Computed values

compound; system; theory; remark; normal stress σ at a strain of 9% [GPa]; normal stress σ at a strain of 12% [GPa]; normal stress σ at a strain of 15% [GPa]; normal stress σ at a strain of 16.5% [GPa]; normal stress σ at a strain of 17.25% [GPa]
the Σ9 (114)[1-10] symmetric tilt grain boundary in fcc Cu; pulled along its normal at 0 K with the lateral lattice held, 54-site bicrystal 2.5 Å across at its narrowest with boundaries 12 Å apart, 450 eV cutoff, strain counted from the clean bicrystal's length, tension positive; DFT (PBEsol); "a lower structure of the boundary may exist; the cell's two boundaries interact; a rearranged structure's, as it has already given way in part"; 12.7; 15.8; 18.2; 19.1; 19.5